First-principles data

Compound	Symmetry	Case	Method	Remark	εzz (z normal to the (112̄0) plane) [%]
GeIn₂Ni₃	#191	-1.6% biaxial strain in the (11-20) plane	DFT (PBEsol)	-	1.607
Al₃As₂InN₂	#156	-1% biaxial strain in the (11-20) plane	DFT (PBEsol)	-	1.000
BeSTe₂Zn₂	#186	-1.5% biaxial strain in the (11-20) plane	hybrid DFT (HSE06)	-	1.116
CCrTa	#156	+1.5% biaxial strain in the (11-20) plane	DFT (r2SCAN)	-	-0.775
HfTaGaC	P-3m1	-0.5% biaxial strain in the (11-20) plane	DFT (r2SCAN)	-	0.311
Hg₂Mg₂Se₃Te	#160	+2% biaxial strain in the (11-20) plane	DFT (r2SCAN)	-	-1.806
Mg₅O₆Zn	#187	+1% biaxial strain in the (11-20) plane	DFT (r2SCAN)	-	-1.097
NiAs-type scandium monotelluride	#194	-2% biaxial strain in the (11-20) plane	DFT (r2SCAN)	-	2.216
PbTe (lead telluride)	#194	+1.2% biaxial strain in the (11-20) plane	DFT (r2SCAN)	-	-1.227
wurtzite cadmium telluride	-	-0.75% biaxial strain in the (11-20) plane	DFT (r2SCAN)	-	0.784
hexagonal gallium nitride	-	+2% biaxial strain in the (11-20) plane	DFT (r2SCAN)	-	-1.124
anti-CdI2-type tantalum hemicarbide	-	-0.8% biaxial strain in the (11-20) plane	DFT (r2SCAN)	-	0.510
AlAs₂Ga₃Sb₂	#156	-3% biaxial strain in the (11-20) plane	DFT (PBEsol)	-	2.290
BaIrF₆ (barium hexafluoroiridate(IV))	#166	-1.5% biaxial strain in the (11-20) plane	DFT (r2SCAN)	doubtful: the cells may be in different spin or electronic states, so their differences needn't come from the stated change	1.773
Ti2CuAg3	P-6m2	+0.75% biaxial strain in the (11-20) plane	DFT (r2SCAN)	-	-0.643
NScZr	#187	-1.5% biaxial strain in the (11-20) plane	DFT (r2SCAN)	-	0.678
OTi₆	#162	-1% biaxial strain in the (11-20) plane	DFT (r2SCAN)	-	0.872
GaIn₄P₃Sb₂	#160	+0.8% biaxial strain in the (11-20) plane	DFT (r2SCAN)	-	-0.627
Ir₂MgSn₂	#164	-1.5% biaxial strain in the (11-20) plane	DFT (r2SCAN)	-	1.480
HSY	#187	+1.6% biaxial strain in the (11-20) plane	DFT (r2SCAN)	-	-0.690
GeSn	#156	+0.75% biaxial strain in the (11-20) plane	DFT (r2SCAN)	-	-0.354
CdMgS₃Sn	#156	+1% biaxial strain in the (11-20) plane	hybrid DFT (HSE06)	-	-0.854
BIn₃N₃P	#156	+1% biaxial strain in the (11-20) plane	DFT (r2SCAN)	-	-0.713
Cd₄MgS₅	#160	-2.4% biaxial strain in the (11-20) plane	hybrid DFT (HSE06)	-	2.405
Cu₃Sn	#194	-1.5% biaxial strain in the (11-20) plane	DFT (r2SCAN)	-	1.998
AlNb₂V₃	#166	+2.4% biaxial strain in the (11-20) plane	DFT (r2SCAN)	-	-2.508
Mg₂STe₄Zn₃	#160	+1.5% biaxial strain in the (11-20) plane	DFT (r2SCAN)	-	-1.038
β-tellurium trioxide	-	-3% biaxial strain in the (11-20) plane	DFT (r2SCAN)	-	1.017
AlInO₆SnSr	#146	+1% biaxial strain in the (11-20) plane	DFT (r2SCAN)	-	-0.481
Sc2PBi	P63/mmc	+0.5% biaxial strain in the (11-20) plane	DFT (r2SCAN)	-	-0.514
Zn2STe	P3m1	-1.2% biaxial strain in the (11-20) plane	hybrid DFT (HSE06)	-	0.975
Ga₅InP₃Sb₃	#156	-3% biaxial strain in the (11-20) plane	DFT (r2SCAN)	-	2.207